Computed values

BaMg3C4N8 in R-3m by r²SCAN -> directionally averaged hole effective mass (harmonic mean) 0.914 m_0
In2BiSbSe4Te2 in Cm by HLE17 -> directionally averaged hole effective mass (harmonic mean) 0.517 m_0
ordered InAs0.25P0.25Sb0.5 in I-4 by r²SCAN (remark: doubtful: the gap is so narrow that the bands may be inverted) -> directionally averaged hole effective mass (harmonic mean) 0.045 m_0
Mg2Ge2As3P in C2 by GGA-PBEsol -> directionally averaged hole effective mass (harmonic mean) 0.173 m_0, Hill shear modulus 26.04 GPa, Hill-averaged Young's modulus 68.17 GPa, maximum zone-centre vibrational frequency of the computational cell 357.3 cm-1, ΔE_mix vs. I-42d MgGeP2 and I-42d MgGeAs2 1.635 meV per atom, Poisson's ratio (Voigt–Reuss–Hill average) 0.309
MgAg2SnS4 in I-42m by AM05 -> directionally averaged hole effective mass (harmonic mean) 0.357 m_0
BaBe2P2 in I4/mmm by SCAN -> directionally averaged hole effective mass (harmonic mean) 0.222 m_0
BeCN2 in I-4m2 by MN15-L (remark: doubtful) -> directionally averaged hole effective mass (harmonic mean) 0.755 m_0
MgCdPtO4 in Imma by r²SCAN -> directionally averaged hole effective mass (harmonic mean) 1.920 m_0, maximum zone-centre vibrational frequency of the computational cell 645.6 cm-1